Calculations on Ti4GaPb [P-6m2, #187] with PET-MAD-S 1.6 (machine-learned potential) yield a softest optical mode frequency at q = 0 (negative if unstable) of 55.69 cm⁻¹.
With r²SCAN, we obtain for ordered AlP0.2As0.4Sb0.4 [Imm2, #44] a softest optical mode frequency at q = 0 (negative if unstable) of 63.57 cm⁻¹.
With r²SCAN, we obtain for NbIn3 [I4/mmm, #139] a softest optical mode frequency at q = 0 (negative if unstable) of 87.42 cm⁻¹.
Calculations on TiNbMo [Imma] with GGA-PBEsol yield a softest optical mode frequency at q = 0 (negative if unstable) of 127.3 cm⁻¹, an e-ph coupling constant of 0.346 and an electron mean free path at 300 K of 5.375 nm.